| Formula | System | Method | Remark | Electron affinity (EA) [eV] |
|---|---|---|---|---|
| BiSbS₃ | nanosheet | LDA | doubtful | 5.49 |
| WTeSe | nanosheet | r2SCAN+rVV10 | - | 3.67 |
| Bi₂Sb₂Te₃Se₃ | nanosheet, in-plane εxx = εyy = -0.8% | PBE | - | 4.77 |
| ZrPtS2Se2 | sheet, on the lattice of ZrSnS2Se2 | PBEsol | doubtful | 5.15 |
| Sn3Ge5S4Se4 | sheet, +3% biaxial strain in its plane | HSE06 | doubtful | 3.76 |
| ordered GeS₀.₅Se₀.₅ | nanosheet, in-plane εxx = εyy = +2% | PBEsol | - | 3.51 |
| GeSnF2I2 | sheet | HSE06 | doubtful | 4.09 |
| GaSbSe₂Te | nanosheet, in-plane εxx = εyy = +4.5% | rSCAN | doubtful | 5.61 |
| PtSnS₃Se | nanosheet | r2SCAN | doubtful | 5.05 |
| BiSbTe₃ | nanosheet | HSE06@PBE | - | 4.07 |
| Hf₃Se₅Te | nanosheet | PBE | - | 4.87 |
| germanium(II) selenide | nanosheet | PBEsol | - | 3.44 |
| ordered Hf₀.₅Zr₀.₅S₂ | nanosheet, uniaxial Δa/a0 = +2.4%, with a the shortest lattice vector | HSE06@PBE | - | 4.78 |
| GeSb2S4 | sheet | PBE | doubtful | 5.98 |
| ReVTe₄ | nanosheet | r2SCAN | - | 4.23 |
| arsenious sulfide | nanosheet | HSE06@PBE | - | 3.46 |
| sodium tetrachlorobismuthate | nanosheet | HSE06@PBE | - | 4.37 |
| Bi₃SbS₆ | nanosheet | PBE | doubtful | 5.35 |
| chromium(III) oxide chloride | nanosheet, in-plane εxx = εyy = +2.4% | RPBE+U | - | 5.40 |
| Sb2S3 | sheet, +4.8% uniaxial strain along a shortest lattice vector | HSE06@PBE | - | 5.23 |
| MnBiSbTe4 | sheet | PBEsol | - | 4.15 |
| GeS2 | sheet | PBEsol | - | 4.16 |
| ordered Zn₀.₅Hg₀.₅Br₂ | nanosheet | HSE06@PBE | - | 4.29 |
| Bi₂OSe₂ | nanosheet, lattice fixed to that of Bi₂OS₂ | PBEsol | - | 3.99 |